DFT results

Task: estimate the RPBE result for substitutional Ta on the Al site at the Σ5(310)[001] symmetric tilt grain boundary of CsCl-type NiAl (1.29 solute atoms per nm²) (remark: not checked against measurements).
Answer: ΔE_seg, most stable site, referenced to the like site in bulk NiAl (negative for binding) -0.40 eV